Calculated properties

DFT (r2SCAN) gives ZrRhAs [Pnma] a volume per atom of 17 Å³ per atom.

DFT (r2SCAN) predicts that Y₈NTe₄S₃ [R-3m] has a volume per atom of 24 Å³ per atom.